NaCl-type Al0.83Sc0.17N with Ga substituting 33.3% of the cations (relaxed lattice parameters and positions (zero stress), one Al24Ga16Sc8N48 SQS, no configurational averaging) was studied in HSE06 on r2SCAN+rVV10 geometries (remark: this method missed its lab check), where its calculated electronic band gap (counting any defect levels) equals 3.7 eV.